{"formula": "polar Pca2₁ phase of Hf0.5Zr0.5O2 with 3.12 cat.% Ca and compensating vacancies on 1.56% of O sites", "case": "coherently strained (001) film, -3% biaxial, disorder represented by one Zr16Hf15CaO63 quasirandom cell, single ferroelectric domain, 1-axis long, 3-axis parallel to the fluorite-referenced polarization", "xc": "DFT (LDA)", "remark": "not checked against measurements", "e31 [C/m²]": 0.25, "e32 [C/m²]": -2.03, "e15 [C/m²]": 0.19, "e24 [C/m²]": 0.96}
{"formula": "the aqueous oxidation of the Ge-Si bond of Ge(OSiH3)(SiH3)2-SiH3 (a cluster model of SiGe under its native oxide) by H2O2", "case": "3 further explicit waters, etchant at 1 mol/L, multistep oxidation", "xc": "PBE0-D3(BJ)/SMD//B3LYP-D4", "remark": "this method missed its lab check; no saddle was found, so a constrained structure stands in for it", "free energy of the second transition state (Ge–Si bond breaking) relative to the isolated reactants at 25 °C [kJ/mol]": 82.6}
{"formula": "Rh", "case": "substitutional nickel", "xc": "DFT-PBEsol", "remark": "this method missed its lab check", "hydrostatic strain-induced shift in formation energy at ΔV/V = -1.5% [meV]": -74, "hydrostatic strain-induced shift in formation energy at ΔV/V = +1.5% [meV]": 68, "E_f(ε) − E_f(0) for biaxial strain ε = -2% in the (111) plane [meV]": -171, "E_f(ε) − E_f(0) for biaxial strain ε = +2% in the (111) plane [meV]": 109, "ΔE_f at -1% strain under uniaxial stress along [100] [meV]": -21, "ΔE_f at +1% strain under uniaxial stress along [100] [meV]": 16}
{"formula": "reaction Ru(cod)* + O* → Ru(cyclo[CCH2CH2CHCHCH2CH2CH])* + OH* on Ru(0001)", "case": "cod: 1,5-cyclooctadiene", "xc": "optB88-vdW//rev-vdW-DF2", "remark": "this method puts whole depositions too far uphill", "reaction energy with each species adsorbed separately [eV]": 0.34}